DFT results

Calculations on Cs2Ag2CrTe4 [C2/m] with SevenNet-0 (machine-learned potential) yield an E_form of -0.6 eV per atom.
Calculations on the (100) surface of WPt4Cu3 [I4/mmm] (5.8 Å film) with EAM (force field) yield a specific surface energy of 2.4 J m-2.
Calculations on substitutional Al on the Ga site (AlGa) (10-fold site) in Sr2Ga3 [Fdd2] (sublattice concentration 1/18) with HSEsol yield an electronic density of states near the Fermi level (within about 0.4 eV) of 0.410 states/eV per atom.
With r2SCAN, we obtain for substitutional Ga on the Sn site (GaSn) in a sheet of SnSe (sublattice concentration 1/18) a calculated maximum bandgap in the neighbourhood of the Fermi energy of 0.629 eV and a calculated highest occupied to lowest unoccupied eigenvalue gap of 0.245 eV.
With HSE06, we obtain for In5GaAl2As8 [Pm] a calculated maximum bandgap in the neighbourhood of the Fermi energy of 0.908 eV and a calculated highest occupied to lowest unoccupied eigenvalue gap of 0.908 eV.
With HSE06, we obtain for La3ScAs4Te4 [Pm] an average nearest-neighbor distance around Sc (CN = 9) of 3.053 Å and an average nearest-neighbor distance around La (CN = 9) of 3.236 Å.
With PBEsol, we obtain for the (110) surface of VRuRhZn [F-43m] (6.3 Å film) a specific surface energy of 2.5 J m-2.
Calculations on YLuNi2In4 [Amm2] with HSE06 yield an electronic density of states near the Fermi level (within about 0.4 eV) of 0.331 states/eV per atom, a maximum zone-centre vibrational frequency of the computational cell of 198.5 cm⁻¹ and an alloy formation enthalpy from the Cmcm parent compounds YNiIn2 and LuNiIn2 of -0.248 meV atom⁻¹.
Calculations on substitutional I on the S site (IS) (site 3 of 3) in Cu2SiS3 [Fdd2] (sublattice concentration 1/12) with WC yield a net μ_spin per cell of 0.991 μB and a largest atomic spin magnetic moment of 0.250 μB.
Calculations on Ca substituting for Ti in rock-salt TiC [Fm-3m] (1 in 16) with r2SCAN yield a lattice parameter along the a axis of 4.368 Å, an avg. dopant–NN distance (6 neighbors) of 2.299 Å and a change in average atomic volume of 2.841 %.
With PBEsol, we obtain for the CaCuBi (10-10) surface [P63mc] (8.0 Å slab) a specific surface energy of 1.0 J m-2.
With HSE06, we obtain for the PdAu3Sn6 (0 0 1) surface [P21/c] (14.4 Å slab) an electronic density of states near the Fermi level (within about 0.2 eV) of 0.354 states/eV per atom.
Calculations on Na3CaTa4N8 [R-3m] with PBEsol yield an E_form of -1.1 eV per atom.
Calculations on the Li2O (0 0 1) surface [Pnma] (5.8 Å slab) with EV93 yield an electron affinity χ of 1.2 eV.
With HSE06, we obtain for a 2D slab of CrSeI [P21/m] (number of layers: 1) an electron affinity χ of 4.3 eV.
Calculations on the (001) surface of AgCu3 [Imma] (14.7 Å film) with PET-OMat-S (machine-learned potential) yield a specific surface energy of 1.0 J m-2.
Calculations on substitutional Ge on the Fe site (GeFe) in Fe2O3 [R-3c] (sublattice concentration 1/16) with mBEEF (remark: doubtful: the cells may be in different spin or electronic states, so their differences needn't come from the stated change) yield an electronic density of states near the Fermi level (within about 0.4 eV) of 0.320 states/eV per atom.
With r2SCAN, we obtain for Si2CGe [Pmm2] a lattice parameter along the a axis of 3.467 Å, a b of 3.477 Å and a lattice constant c of 15.01 Å.
Calculations on Ti6CO2 [Pnnm] with MACE-MPA-0 (machine-learned potential) yield a VRH shear modulus G of 98.18 GPa, a Young's modulus (Voigt–Reuss–Hill average) of 254.2 GPa, a Poisson's ratio from the Hill-averaged bulk and shear moduli of 0.295, a longitudinal wave velocity of the polycrystalline aggregate of 8.259 km s⁻¹, a speed of sound (shear waves, polycrystal) of 4.455 km s⁻¹ and a Debye temperature Θ_D from the average sound velocity of 640.5 K.
With SOGGA, we obtain for Cu substituting for Ir (site 1 of 2) in NbWIr3Co3 [Amm2] (1 in 12) an electronic density of states near the Fermi level (within about 0.4 eV) of 0.735 states/eV per atom, a spin polarisation near the Fermi level of -6.66 %, a net μ_spin per cell of 4.751 μB and a largest atomic spin magnetic moment of 0.933 μB.
Calculations on BaMg3La2 [P4/mmm] with BLYP yield an E_form of -0.1 eV per atom.
Calculations on the (100) surface of LaHf2Ir2 [I4/mmm] (4.5 Å film) with mTASK yield an electronic density of states near the Fermi level (within about 0.2 eV) of 1.002 states/eV per atom.
With rSCAN, we obtain for a neutral interstitial H atom (H_{i}) in antifluorite Li2S [Fm-3m] (S-rich environment, 48 atoms per supercell) (remark: doubtful: it includes the strain energy of another functional's geometry) a defect formation enthalpy ΔH_f of 2.1 eV.
With LDA, we obtain for the Ag2Zn2TeO6 (0 1 0) surface [C2/m] (4.6 Å slab) an ionization potential (IP) of 5.7 eV.
Calculations on a neutral Rh-on-Ti antisite defect (RhTi) in ordered Hf0.5Ti0.5Rh3 [P4/mmm] (supercell size: 32 atoms) with HISS yield an electronic density of states near the Fermi level (within about 0.4 eV) of 0.541 states/eV per atom.
Calculations on Sc2CuAuGa2 [Pmc21] with r2SCAN yield an electronic density of states near the Fermi level (within about 0.4 eV) of 0.465 states/eV per atom and an alloy formation enthalpy from the Pnma parent compounds ScCuGa and ScAuGa of 2.68 meV atom⁻¹.
With MACE-MPA-0 (machine-learned potential), we obtain for Hf4Mn2FeCo5 [C2/m] a cell volume per atom of 14 A^3/atom.
Calculations on CdAl4As2P2S [Pm] with MS0 (remark: doubtful: it includes the strain energy of another functional's geometry) yield an alloy formation enthalpy from the R3m parent compounds CdAl4P4S and CdAl4As4S of 5.629 meV atom⁻¹.
Calculations on the IrBiS (1 0 0) surface [Pca21] (6.1 Å slab) with MVS yield an ionization potential (IP) of 4.8 eV.
With r2SCAN, we obtain for the Ba7GaBi2O2 (0 0 1) surface [I4/mmm] (14.4 Å slab) a specific surface energy of 0.3 J m-2.
Calculations on a neutral Ti-on-Ge antisite defect (TiGe) (site 2 of 2) in HfTiGe2O8 [Imm2] (relative to the pure elements, supercell of 24 atoms) with r2SCAN yield a defect formation enthalpy ΔH_f of -4.9 eV.
With rVV10, we obtain for a 2D slab of In4Ga2Te3Se3 [Cm] (number of layers: 1) (remark: doubtful) an ionization potential (IP) of 5.4 eV.